Simulation summary

| compound | space group | system | theory | remark | result |
|---|---|---|---|---|---|
| PbHfS3 | R-3 | +1.5% shear strain between [11-20] and [0001] | DFT (PBEsol) | - | energy relative to the unstrained cell 0.336 meV/atom; shear stress 0.294 GPa |
| BaCoGa6 | P4/mmm | - | PBEsol+DMFT | - | largest lasting moment of a d shell in the paramagnet 0.279 μB; largest instantaneous moment of a d shell 1.375 μB; mass enhancement of the quasiparticles 1.252 |
| Co6CuAg | Pmm2 | at 10 GPa | DFT (PBEsol) | - | computed band gap 0.0 eV |
| Y3CoZn2 | P4/mmm | - | MACE-MPA-0 (machine-learned potential) | - | shear modulus (Hill average) 34.53 GPa; Young's modulus (Hill average) 88.57 GPa; elastic constant C11 115.0 GPa; elastic constant C12 44.35 GPa; elastic constant C13 47.87 GPa; elastic constant C33 101.8 GPa |
| Ca2Sc3Se6 | C2/m | on the lattice of Ca2Sc3S6 | HSE06 hybrid DFT | - | density of states within about 0.4 eV of the Fermi level 0.217 states/eV per atom |
| Sr2IrPt3Al4 | P-4m2 | - | HSE06 hybrid DFT | without LO-TO splitting | top optical phonon 354 cm-1 |
| Mn3IrRhSe8 | Cm | at 4 GPa | DFT (PBEsol) | not the ground state | lattice constant a 11.57 Å; lattice constant b 6.994 Å; lattice constant c 5.751 Å; density 8.015 g/cm³; mean distance to the nearest neighbour 2.412 Å |
| Hg5CdS3Se3 | P3m1 | - | Stillinger-Weber (force field) | - | elastic constant C44 20.84 GPa; Poisson's ratio (Hill average) 0.327; longitudinal speed of sound in a polycrystal 3.459 km/s; transverse speed of sound in a polycrystal 1.756 km/s; elastic Debye temperature 196.5 K |
| SrTl2Se2O8 | R-3m | - | optB88-vdW | doubtful: it includes the strain energy of another functional's geometry | energy of formation -1.4 eV/atom |
| Li2CaNb2O7 | I4/mmm | - | r2SCAN meta-GGA | - | computed smallest direct gap 2.488 eV |
| SnC2N2Te2 | P-1 | - | rev-vdW-DF2 | - | computed band gap 1.6 eV |
| Sc2ZrNiCu2Ga3 | Ima2 | - | r2SCAN meta-GGA | - | density 6.692 g/cm³; mean distance to the nearest neighbour 2.588 Å; lattice constant a 6.941 Å; lattice constant b 11.92 Å; lattice constant c 6.912 Å |
| TaF3Br | C2/m | - | rVV10 | doubtful | hole mass (harmonic mean over directions) 2.650 m_e |
| Ge2Si11C | Imm2 | +0.8% biaxial strain in the (100) plane | r2SCAN meta-GGA | - | density of states within about 0.4 eV of the Fermi level 0.040 states/eV per atom; energy relative to the unstrained cell 1.656 meV/atom; mean in-plane stress, positive in tension 1.755 GPa |
| B3 beryllium selenide | - | -2% biaxial strain in the (111) plane | PET-OMat-S+D3(BJ) (machine-learned potential) | - | volume 16 Å³/atom |
| B4P3As | P3m1 | - | DFT (PBEsol) | - | mean electron mass 0.34 m_e |